triclinic ThLuCaB3N6 in P-1, wavelength: 589
functional: HSE06 with independent particles, at long wavelengths
long-wavelength refractive index (HSE06-IPA): 2.27
static birefringence Δn (HSE06, IPA): 0.121